Computed values

We ran r2SCAN on Sc3GaBAlN6 (Cm) (remark: doubtful: it includes the strain energy of another functional's geometry) and found that its alloy formation enthalpy from the Cm parent compounds Sc3Ga2AlN6 and Sc3B2AlN6 is 36.08 meV/atom.